Calculated properties

DyCu3B2 [P6/mmm]
functional: HSE06
magnetic moment: 0.86 μB per atom

Mn₄GaC₂As [P6̄m2, No. 187], at a pressure of 3 GPa
functional: LDA
magnetic moment: 0.79 μB per atom

CeIr3B [Pm-3m], -2.4% biaxial strain in the (001) plane, other dimensions held
functional: PBEsol
magnetic moment: 0.02 μB per atom

RbVBr₃ [P6₃/mmc, No. 194], +0.75% axial strain in the [11̄00] direction
functional: r2SCAN
magnetic moment: 0.60 μB per atom